DFT results

Q: What does r2SCAN+rVV10 give for the removal of one surface atom as SrF2(g) on clean SrO-terminated tetragonal SrTiO₃(001) surface after substitution of 9.9 O nm⁻² by 2 F each (surface unit cell of 1.21 nm²) (remark: not checked against measurements; a rebuilt layer, which a real surface needn't reach; an upper bound)?
A: The lowest removal energy found among the sites, with any ligands supplied by the surface is 4.87 eV.

Q: What does RPBE//r2SCAN+rVV10 give for the removal of one surface atom as NH3(g) on H-covered NbN(100) at a coverage of 15.5 H atoms/nm², starting from the clean surface (surface unit cell of 0.78 nm²) (remark: not checked against measurements; a rebuilt layer, which a real surface needn't reach; an upper bound)?
A: The lowest removal energy found among the sites, with any ligands supplied by the surface is 0.85 eV.

Task: estimate the r2SCAN+rVV10 result for the removal of one surface atom as SiCl4(g) on reconstructed alpha-cristobalite SiO₂(101) slab with NH₂, 4.9 HCl per nm² adsorbed (surface unit cell of 1.63 nm²) (remark: not checked against measurements; an upper bound; the surface is metastable, as it has a lower form).
Answer: lowest removal energy found among the sites, with any ligands supplied by the surface 6.82 eV

Task: estimate the RPBE//r2SCAN+rVV10 result for the removal of one surface atom as GaH(g) on H-covered GaAs(110) at a coverage of 1.5 H atoms/nm², starting from the clean surface (surface unit cell of 1.35 nm²) (remark: not checked against measurements; an upper bound).
Answer: lowest removal energy found among the sites, with any ligands supplied by the surface 2.54 eV

Q: What does HSE06//r2SCAN+rVV10 give for the removal of one surface atom as GeCl4(g) on mixed H/Cl-terminated Ge(100)-(2×1), made from the one-H-per-dimer-atom surface by replacing 6.3 H per nm² with Cl (surface unit cell of 1.28 nm²) (remark: not checked against measurements; an upper bound)?
A: The lowest removal energy found among the sites, with any ligands supplied by the surface is 3.91 eV.

Q: What does RPBE//r2SCAN+rVV10 give for the removal of one surface atom as Mo(g) on H-covered Mo(100) at a coverage of 20.2 H atoms/nm², starting from the clean surface (surface unit cell of 0.79 nm²) (remark: not checked against measurements; an upper bound; r2SCAN+rVV10's magnetism here may be an artefact)?
A: The lowest removal energy found among the sites, with any ligands supplied by the surface is 6.43 eV.

Q: What does r2SCAN+rVV10 give for the removal of one surface atom as SiS(g) on initially adsorbate-free CoSi₂(111) with an outermost Si-Co-Si trilayer, bearing 3.6 adsorbed S atoms per nm² (surface unit cell of 1.10 nm²) (remark: not checked against measurements; a rebuilt layer, which a real surface needn't reach; an upper bound)?
A: The lowest removal energy found among the sites, with any ligands supplied by the surface is 3.33 eV.

Task: estimate the HSE06//r2SCAN+rVV10 result for the removal of one surface atom as H2O(g) on initially bare amorphous Al2O3, after adsorbing 5.4 HCl per nm² (1.11 nm² cell) (remark: not checked against measurements; a rebuilt layer, which a real surface needn't reach; an upper bound; one patch of a glass that a learned potential made).
Answer: lowest removal energy found among the sites, with any ligands supplied by the surface 1.25 eV

Task: estimate the r2SCAN+rVV10 result for the removal of one surface atom as SiCl4(g) on 4H-SiC(000-1), with one H on each top C atom, after replacing 9.2 H per nm² by Cl (0.98 nm² cell) (remark: not checked against measurements; a rebuilt layer, which a real surface needn't reach; an upper bound; on the hexagonally stacked one of this polytype's two terraces).
Answer: lowest removal energy found among the sites, with any ligands supplied by the surface 7.16 eV

Task: estimate the RPBE//r2SCAN+rVV10 result for the removal of one surface atom as Au(g) on initially bare Au(111), after adsorbing 1.1 O per nm² (0.87 nm² cell) (remark: not checked against measurements; an upper bound).
Answer: lowest removal energy found among the sites, with any ligands supplied by the surface 3.04 eV

Q: What does HSE06//r2SCAN+rVV10 give for the removal of one surface atom as SiF3(g) on Si(111), with one H on each top Si atom, after adsorbing 5.2 HF per nm² (1.15 nm² cell) (remark: not checked against measurements; a rebuilt layer, which a real surface needn't reach; an upper bound)?
A: The lowest removal energy found among the sites, with any ligands supplied by the surface is 2.81 eV.

Q: What does r2SCAN+rVV10 give for the removal of one surface atom as NH3(g) on β-Si₃N₄(0001) (6.0 OH nm⁻², 6.0 NH nm⁻²) covered with 4.0 nm⁻² of adsorbed HCl (surface unit cell of 1.50 nm²) (remark: not checked against measurements; a rebuilt layer, which a real surface needn't reach; an upper bound; the starting surface has a lower form)?
A: The lowest removal energy found among the sites, with any ligands supplied by the surface is 1.77 eV.